* LaTi<sub>2</sub>Ni intermetallic in P4/mmm, #123: PBEsol (remark: doubtful) mean Fermi velocity 2.296 10⁵ m/s
* SrLa<sub>2</sub>S<sub>2</sub>F<sub>4</sub> in I4/mmm, #139, -0.5% biaxial strain in the (001) plane: evGW@r²SCAN calculated smallest direct gap 4.330 eV
* ZrV3P2 in I4mm: PBEsol+DMFT calculated band gap 0.0 eV
* Al5P4As in Imm2: PBEsol (remark: doubtful) static permittivity 11
* Rb<sub>2</sub>CdGeS<sub>4</sub> in I-4, #82: HSE06 energy of formation -0.9 eV per atom
* GeSi7 in R3m: LDA calculated smallest direct gap 1.229 eV
* Zr<sub>4</sub>Se<sub>3</sub>S in I4mm, #107: r2SCAN density of states within about 0.4 eV of the Fermi level 0.575 states/eV per atom, highest zone-centre vibration of the computed cell 280.1 cm⁻¹, energy of mixing from ZrS and ZrSe in the P4/nmm structure 13.94 meV/atom
* AgZn<sub>2</sub>InO<sub>4</sub> (silver zinc indium oxide) in I-42m, #121: PBEsol volume 14 Å³ per atom
* BaZnO<sub>2</sub> (barium zinc oxide) in P3<sub>1</sub>21, #152: r2SCAN lattice constant a 5.880 Å, lattice constant c 6.729 Å, density 5.802 g/cm³, mean distance to the nearest neighbour 2.105 Å [expt.: a = 5.927 Å (hexagonal, distorted low-quartz type)]
* Sn<sub>2</sub>CN<sub>4</sub> in Aea2, #41, +1.2% uniaxial strain along [001]: MGGAC calculated smallest direct gap 2.540 eV
* In3AsSb2 in P3m1: PET-OMAD-S (machine-learned potential) elastic constant C44 19.05 GPa, Poisson's ratio (Hill average) 0.294, Vickers hardness (empirical estimate) 3.217 GPa, longitudinal speed of sound in a polycrystal 3.596 km/s, transverse speed of sound in a polycrystal 1.941 km/s, elastic Debye temperature 202.2 K
* SrAgSi (strontium silver silicide) in P6<sub>3</sub>/mmc, #194: HISS bulk modulus 53 GPa
* MoGeSi in F222, #22: HSE06 (remark: doubtful: it includes the strain energy of another functional's geometry) energy of formation -0.2 eV per atom
* Sc<sub>2</sub>N (scandium nitride) in I4<sub>1</sub>/amd, #141: PBEsol (remark: without LO-TO splitting) top optical phonon 481 cm⁻¹
* KRbZnSe<sub>2</sub> (potassium rubidium zinc selenide) in Ima2, #46: r²SCAN0+SOC volume 31 Å³ per atom
* BaGe<sub>2</sub>F<sub>6</sub> in Immm, #71: PBEsol lowest optical phonon at the zone centre (negative if imaginary) -137.8 cm⁻¹, mean electronic relative permittivity 3.216, long-wavelength refractive index (mean over directions) 1.793